Calculated properties

Q: What does r2SCAN give for Al2Au2Ni2ZrHf [P3m1, no. 156] (superlattice with 3/3 periodicity)?
A: The cell volume per atom is 16.3 A^3/atom.

Q: What does r2SCAN give for ZnMgC2N4 [R-3m, no. 166] (superlattice with 1/1 periodicity)?
A: The cell volume per atom is 10.7 A^3/atom.

Task: estimate the SevenNet-l3i5 (machine-learned potential) result for Si2Ge2N4SO [Cm, no. 8] (superlattice with 2/2 periodicity).
Answer: cell volume per atom 13.7 A^3/atom

Task: estimate the PBEsol result for Sc2C [P-3m1].
Answer: cell volume per atom 17.5 A^3/atom

Task: estimate the r2SCAN result for RuVTa2 [P4/mmm, no. 123].
Answer: cell volume per atom 15.6 A^3/atom

Q: What does PBEsol give for Nb2Pd [I4/mcm]?
A: The cell volume per atom is 17.0 A^3/atom.

Q: What does r2SCAN give for LuScSe4 [P4/nmm] (2 + 2 superlattice)?
A: The cell volume per atom is 21.2 A^3/atom.

Q: What does PBEsol give for Zn5CdSe3S3 [R3, no. 146] (superlattice with 2/2 periodicity)?
A: The cell volume per atom is 21.6 A^3/atom.

Q: What does r2SCAN give for Pb2Pd2SeS [Pc, no. 7] (superlattice with 2/2 periodicity)?
A: The cell volume per atom is 21.6 A^3/atom.

Q: What does r2SCAN give for Cr5Ge [Cmmm, no. 65]?
A: The cell volume per atom is 11.6 A^3/atom.

Q: What does AM05 give for SrCaAg2P2 [P-3m1]?
A: The cell volume per atom is 21.4 A^3/atom.

Q: What does PBEsol give for Mg2Rh2Ga3 [C2/m]?
A: The cell volume per atom is 16.4 A^3/atom.

Task: estimate the r2SCAN result for W6SnPb [F4132] (2 + 2 superlattice).
Answer: cell volume per atom 17.0 A^3/atom

Q: What does r2SCAN give for GaAlTiCd [Pmm2, no. 25] (superlattice with 2/2 periodicity)?
A: The cell volume per atom is 16.7 A^3/atom.

Task: estimate the HSE06 result for magnesium gallium selenide (MgGa2Se4) [P-42m, no. 111].
Answer: cell volume per atom 25.5 A^3/atom

Task: estimate the PET-OMat-S (machine-learned potential) result for NiCoIr2 [I-4m2, no. 119].
Answer: cell volume per atom 12.6 A^3/atom